Crystal  System  Method  Remark  Result
freestanding HfO2 membrane with (001) faces and 6 cation layers, derived from the polar oIII polymorph (Pca2_1)  polarization along c, 1 OH⁻ adsorbed on the positive surface and 1 H⁺ on the negative surface per 26 Å² cell  PBEsol on r2SCAN+rVV10 geometries  not checked against measurements; sensitive to the arrangement of H  vacuum-level shift on going from the negatively to the positively polarised face 0.11 eV
freestanding Hf0.5Zr0.5O2 membrane with (101) faces and 4 cation layers, derived from the polar oIII polymorph (Pca2_1)  polarization along the c axis, alternating Hf/Zr layers, per 37 Å² surface cell: 3 adsorbed H2O per side, 1 H⁺ moved from the positive to the negative side  r2SCAN+rVV10  not checked against measurements; sensitive to the arrangement of H  vacuum-level shift on going from the negatively to the positively polarised face 1.12 eV; ΔIP vs. bare film (bulk VBM reference, mean of both surfaces) -0.15 eV